Crystal  Symmetry  Functional  Calculated band gap [eV]
NiAsP  P2_13  OFR2  0.00